{"formula": "SnGe4", "sg": "Imm2", "xc": "GFN1-xTB (tight binding)", "bulk modulus K [GPa]": 69}
{"formula": "double perovskite Ba2ZnMoO6", "case": "(1 1 0) surface plane, 5.8 Å thin film", "xc": "DFT-PBE", "ionisation energy [eV]": 5.27}
{"formula": "WMoSi4", "case": "(100) film, ~8 Å thick ({001} of the parent tetragonal lattice), outermost Si replaced by As", "xc": "DFT-r2SCAN", "E_vac − EF [eV]": 4.89}
{"formula": "GeSc2SeTe3", "sg": "Imm2", "case": "(100) surface, 8.6 Å film", "xc": "DFT (LDA)", "calculated electronic band gap [eV]": 0.31}